- gas-phase dissociation InMe(nPr) → InMe + nPr: B2GP-PLYP-D3(BJ)//ωB97X-D3(BJ) (remark: not checked against measurements) bond dissociation energy (BDE) at 0 K 0.86 eV